[r2SCAN meta-GGA] titanium disilicide (space group Cmcm, no. 63), unsupported (001) film with a thickness of 0.53 nm, made, 3 atomic layers (remark: this method missed its lab check on elements' work functions): work function = 4.49 eV
[rev-vdW-DF2] one Mn atom on substrate-free monolayer 1H-TaS₂ with an isolated O_S point defect in the top S sublayer, where it lands from above, in a periodic sheet of 48 atoms: work function (on the atom's side) = 5.63 eV
[rev-vdW-DF2] an adlayer of SiF on Si-terminated Mo5Si3(110), 1.01 nm² cell (remark: lies above a mixture of thinner and denser layers in rev-vdW-DF2): work function (6.0 per nm²) = 5.80 eV, mean Bader charge per adsorbate (6.0 per nm²) = -0.05 e
[r2SCAN+rVV10] one Ca atom on free-standing graphene with a divacancy whose 4 rim atoms are replaced by O, where it lands, in a periodic sheet of 70 atoms: work function (on the atom's side) = 4.10 eV
[rev-vdW-DF2] CN on Ir(211), 1.09 nm² cell: work function (9.1 per nm²) = 7.93 eV, mean Bader charge per adsorbate (9.1 per nm²) = -0.47 e, work function (11.0 per nm²) = 8.53 eV, mean Bader charge per adsorbate (11.0 per nm²) = -0.37 e
[PBEsol on rescaled r2SCAN geometries] Ru₂Si (space group Pnma, no. 62), unsupported nanowire of diameter 0.45 nm with its axis along [010], made, 5 atoms per repeat, as Ru3Si2 (remark: this method missed its lab check on elements' work functions): work function = 4.31 eV
[rev-vdW-DF2] adsorbed layer of Ti atoms on Al-terminated Al₃Ti(110), 1.4 nm² cell: work function (0.7 per nm²) = 4.09 eV, mean Bader charge per adsorbate (0.7 per nm²) = 0.53 e
[r2SCAN+rVV10] Mo lattice-matched in-plane to an Ta(100) substrate, 3 monolayers: work function = 3.82 eV, shortest distance from the first layer to substrate Ta = 2.78 Å, Bader charge per atom of the first layer = -0.25 e, magnitude of the top layer's Hirshfeld spin moment per atom = 1.07 μB, top layer's d-band centre relative to the Fermi level = -0.01 eV